Simulation summary

formula & space group & functional & cell volume per atom [A^3/atom] \\
\hline
Mg$_2$AgCd intermetallic & Fm-3m, no. 225 & SevenNet-0 (machine-learned potential) & 19.9 \\